{"formula": "Al8 W3", "sg": "C2/m", "xc": "r2SCAN", "mean net atomic charge of W from Bader analysis [e]": -3.60, "mean net atomic charge of Al from Bader analysis [e]": 1.35}
{"formula": "Mn1 Sc1 Sn1", "sg": "P-62m", "xc": "r2SCAN", "mean net atomic charge of Sc from Bader analysis [e]": 1.47, "mean net atomic charge of Mn from Bader analysis [e]": 0.13, "mean net atomic charge of Sn from Bader analysis [e]": -1.60}
{"formula": "BaMg3Ni", "sg": "Pm-3m", "xc": "r2SCAN", "mean net atomic charge of Ba from Bader analysis [e]": 0.93, "mean net atomic charge of Mg from Bader analysis [e]": 1.08, "mean net atomic charge of Ni from Bader analysis [e]": -4.16}
{"formula": "Sb3 Si1 Zr2", "sg": "P-4m2", "xc": "r2SCAN", "mean net atomic charge of Zr from Bader analysis [e]": 1.45, "mean net atomic charge of Si from Bader analysis [e]": -0.59, "mean net atomic charge of Sb from Bader analysis [e]": -0.77}
{"formula": "Al2RhBr8", "sg": "C2/m", "xc": "r²SCAN+rVV10", "mean net atomic charge of Al from Bader analysis [e]": 2.35, "mean net atomic charge of Rh from Bader analysis [e]": 0.63, "mean net atomic charge of Br from Bader analysis [e]": -0.67}
{"formula": "Pd3AuZn4", "sg": "P4/mmm", "xc": "r2SCAN", "mean net atomic charge of Pd from Bader analysis [e]": -0.48, "mean net atomic charge of Au from Bader analysis [e]": -0.57, "mean net atomic charge of Zn from Bader analysis [e]": 0.50}
{"formula": "Ba2 Ga1 Pd3", "sg": "Cmcm", "xc": "r2SCAN", "mean net atomic charge of Ba from Bader analysis [e]": 1.19, "mean net atomic charge of Pd from Bader analysis [e]": -0.92, "mean net atomic charge of Ga from Bader analysis [e]": 0.37}
{"formula": "RePO3Cl6", "sg": "P21/c", "xc": "r²SCAN+rVV10", "mean net atomic charge of Re from Bader analysis [e]": 2.70, "mean net atomic charge of P from Bader analysis [e]": 3.25, "mean net atomic charge of O from Bader analysis [e]": -0.95, "mean net atomic charge of Cl from Bader analysis [e]": -0.52}
{"formula": "Pd8Au2B", "sg": "Imm2", "xc": "r2SCAN", "mean net atomic charge of Pd from Bader analysis [e]": 0.00, "mean net atomic charge of Au from Bader analysis [e]": -0.19, "mean net atomic charge of B from Bader analysis [e]": 0.40}
{"formula": "Ti5S8", "sg": "Pm", "xc": "r²SCAN+rVV10", "mean net atomic charge of Ti from Bader analysis [e]": 1.73, "mean net atomic charge of S from Bader analysis [e]": -1.08}
{"formula": "AlB", "sg": "R3m", "xc": "r2SCAN", "mean net atomic charge of Al from Bader analysis [e]": 1.08, "mean net atomic charge of B from Bader analysis [e]": -1.08}
{"formula": "Cr1 O7 P2 Rb1", "sg": "P21/c", "xc": "r²SCAN+U", "mean net atomic charge of Rb from Bader analysis [e]": 0.90, "mean net atomic charge of Cr from Bader analysis [e]": 2.03, "mean net atomic charge of P from Bader analysis [e]": 3.88, "mean net atomic charge of O from Bader analysis [e]": -1.53}
{"formula": "C2H8N6NiS2", "sg": "P21/c", "xc": "r²SCAN+rVV10", "mean net atomic charge of Ni from Bader analysis [e]": 0.71, "mean net atomic charge of C from Bader analysis [e]": 1.13, "mean net atomic charge of N from Bader analysis [e]": -1.00, "mean net atomic charge of H from Bader analysis [e]": 0.45, "mean net atomic charge of S from Bader analysis [e]": -0.29}
{"formula": "Ga3 Sn1 Sr4", "sg": "Pmm2", "xc": "r2SCAN", "mean net atomic charge of Sr from Bader analysis [e]": 1.31, "mean net atomic charge of Ga from Bader analysis [e]": -1.25, "mean net atomic charge of Sn from Bader analysis [e]": -1.51}
{"formula": "Ca3Mg2Ga", "sg": "Cmmm", "xc": "r2SCAN", "mean net atomic charge of Ca from Bader analysis [e]": 1.23, "mean net atomic charge of Mg from Bader analysis [e]": -0.82, "mean net atomic charge of Ga from Bader analysis [e]": -2.05}
{"formula": "Al3 La2 Zn5", "sg": "P-4m2", "xc": "r2SCAN", "mean net atomic charge of La from Bader analysis [e]": 1.42, "mean net atomic charge of Zn from Bader analysis [e]": -0.58, "mean net atomic charge of Al from Bader analysis [e]": 0.02}
{"formula": "Ca10(PO4)6Se", "sg": "P-3", "xc": "r2SCAN", "mean net atomic charge of Ca from Bader analysis [e]": 1.64, "mean net atomic charge of P from Bader analysis [e]": 3.87, "mean net atomic charge of O from Bader analysis [e]": -1.59, "mean net atomic charge of Se from Bader analysis [e]": -1.46}
{"formula": "Ti2Ir5Pt", "sg": "Pbam", "xc": "r2SCAN", "mean net atomic charge of Ti from Bader analysis [e]": 1.65, "mean net atomic charge of Ir from Bader analysis [e]": -0.53, "mean net atomic charge of Pt from Bader analysis [e]": -0.65}
{"formula": "C12H19N3O3", "sg": "P21", "xc": "r²SCAN+rVV10", "mean net atomic charge of C from Bader analysis [e]": 0.31, "mean net atomic charge of H from Bader analysis [e]": 0.20, "mean net atomic charge of O from Bader analysis [e]": -1.28, "mean net atomic charge of N from Bader analysis [e]": -1.23}
{"formula": "Bi1 O6 Y3", "sg": "Cmc21", "xc": "r2SCAN", "mean net atomic charge of Y from Bader analysis [e]": 2.23, "mean net atomic charge of Bi from Bader analysis [e]": 1.77, "mean net atomic charge of O from Bader analysis [e]": -1.41}
{"formula": "In1 Pd6 Sc1", "sg": "P4/mmm", "xc": "r2SCAN", "mean net atomic charge of Sc from Bader analysis [e]": 1.66, "mean net atomic charge of Pd from Bader analysis [e]": -0.42, "mean net atomic charge of In from Bader analysis [e]": 0.83}
{"formula": "C38H18O12S2", "sg": "P-1", "xc": "r²SCAN+rVV10", "mean net atomic charge of C from Bader analysis [e]": 0.17, "mean net atomic charge of H from Bader analysis [e]": 0.12, "mean net atomic charge of O from Bader analysis [e]": -1.28, "mean net atomic charge of S from Bader analysis [e]": 3.27}
{"formula": "Y6Mg23", "sg": "Fm-3m", "xc": "r2SCAN", "mean net atomic charge of Y from Bader analysis [e]": 1.15}
{"formula": "Na6(SO4)2ClF", "sg": "Fm-3m", "xc": "r2SCAN", "mean net atomic charge of Na from Bader analysis [e]": 0.89, "mean net atomic charge of S from Bader analysis [e]": 4.08, "mean net atomic charge of Cl from Bader analysis [e]": -0.86, "mean net atomic charge of O from Bader analysis [e]": -1.47, "mean net atomic charge of F from Bader analysis [e]": -0.88}
{"formula": "Ca3Cu4Sb4", "sg": "P-3m1", "xc": "r2SCAN", "mean net atomic charge of Ca from Bader analysis [e]": 1.42, "mean net atomic charge of Cu from Bader analysis [e]": -0.18, "mean net atomic charge of Sb from Bader analysis [e]": -0.89}
{"formula": "Ce2 Ga1 N5 Nb1", "sg": "Cmc21", "xc": "r2SCAN", "mean net atomic charge of Ce from Bader analysis [e]": 1.99, "mean net atomic charge of Ga from Bader analysis [e]": 1.60, "mean net atomic charge of Nb from Bader analysis [e]": 2.31, "mean net atomic charge of N from Bader analysis [e]": -1.58}
{"formula": "Al1 B2 Mn1 O8 Pb2", "sg": "P21/c", "xc": "r²SCAN+U", "mean net atomic charge of Pb from Bader analysis [e]": 1.39, "mean net atomic charge of Mn from Bader analysis [e]": 1.86, "mean net atomic charge of Al from Bader analysis [e]": 2.60, "mean net atomic charge of B from Bader analysis [e]": 2.40, "mean net atomic charge of O from Bader analysis [e]": -1.51}
{"formula": "F3 Sn1", "sg": "P42/mcm", "xc": "r2SCAN", "mean net atomic charge of Sn from Bader analysis [e]": 2.30, "mean net atomic charge of F from Bader analysis [e]": -0.77}
{"formula": "Bi1 Ce2 Rb3 Se6", "sg": "C2/m", "xc": "r²SCAN+rVV10", "mean net atomic charge of Rb from Bader analysis [e]": 0.79, "mean net atomic charge of Ce from Bader analysis [e]": 1.82, "mean net atomic charge of Bi from Bader analysis [e]": 1.20, "mean net atomic charge of Se from Bader analysis [e]": -1.20}
{"formula": "Ge6 Mn4 Y1", "sg": "I-42m", "xc": "r2SCAN", "mean net atomic charge of Y from Bader analysis [e]": 1.71, "mean net atomic charge of Mn from Bader analysis [e]": 0.20, "mean net atomic charge of Ge from Bader analysis [e]": -0.42}
{"formula": "Mo1 N3 Ra1", "sg": "C2/m", "xc": "r2SCAN", "mean net atomic charge of Ra from Bader analysis [e]": 1.56, "mean net atomic charge of Mo from Bader analysis [e]": 2.19, "mean net atomic charge of N from Bader analysis [e]": -1.25}
{"formula": "K3 Nb1 S4", "sg": "Pnma", "xc": "r²SCAN+rVV10", "mean net atomic charge of K from Bader analysis [e]": 0.83, "mean net atomic charge of Nb from Bader analysis [e]": 1.91, "mean net atomic charge of S from Bader analysis [e]": -1.10}